Calculated properties

Formula  Symmetry  System  Theory  ΔHf [eV per atom]  measured
CrB-type VB  -  -  r²SCAN+rVV10  -0.93  formation enthalpy -138.49 kJ/mol, or -0.71768 eV/atom (298 K)
Cs2AuBr5 (cesium gold bromide)  I4mm  -  r²SCAN+rVV10  -1.16  -
RbSbSe2  P-1  -  r²SCAN+rVV10  -0.82  -
Dy2Te5O13  P-1  -  r²SCAN+rVV10  -1.93  -
Chevrel-phase Mo6TlSe8  -  -  DFT (r2SCAN)  -0.61  -
Pt7MoN16 (platinum molybdenum nitride)  R-3  -  DFT (r2SCAN)  0.37  -
NbV3O8  P2/m  -  hybrid DFT (HSE06)  -2.67  -
NbRhSi (niobium rhodium silicide)  Pnma  -  r²SCAN+rVV10  -0.94  -
Y5Ir2O12  C2/m  -  r²SCAN+rVV10  -2.92  -
ZrO2  P-31m  no spin  r²SCAN+U+rVV10  -3.66  ZrO2 (phase not stated): formation enthalpy -1097 kJ/mol (298 K)
CsPb2I5 (cesium lead iodide)  I4/mcm  -  r²SCAN+rVV10  -1.01  -
Ba6IrPd2 intermetallic  Pnnm  -  DFT (r2SCAN)  -0.37  -